compound	space group	theory	remark	net moment [μB/atom]
HfCu3	Pm-3m	r²SCAN	-	0.00
Th₂OsGe	P2₁/m, no. 11	r²SCAN+rVV10	-	0.00
As₃TeSe₆	P2₁/m, no. 11	r²SCAN+rVV10	-	0.00
Ti₇Re(CO₃)₁₆	P1̄, no. 2	r²SCAN	the magnetic order is undecided	0.04
Ba24RhSn7O40	I-4	r²SCANh	the magnetic order is undecided	0.01
LiGeAsTe	Pca21	r²SCAN	-	0.00
InSb₂Se	P4/mmm, no. 123	r²SCAN+rVV10	-	0.00
ScTi2PN	Cmcm	r²SCAN	-	0.00
ZrAuAl	P6₃mc, no. 186	r²SCAN	-	0.00
lanthanum metaphosphate (LaP₃O₉)	C222₁, no. 20	HSE	-	0.00
ordered Cd₀.₂Zn₀.₈Se	I4̄m2, no. 119	HSE06+D3	-	0.00
Co3V2O8	Cmce	r²SCAN	-	0.00
suredaite (PbSnS₃)	-	r²SCAN+rVV10	-	0.00
Bi7TcSb24Se48	P1	r²SCAN+rVV10	-	0.00
antiperovskite Nd₃SnN	Pm3̄m, no. 221	r²SCAN	4f moments left out	0.00
Cu12Nb4Te15Se	R3m	HSEsol	-	0.00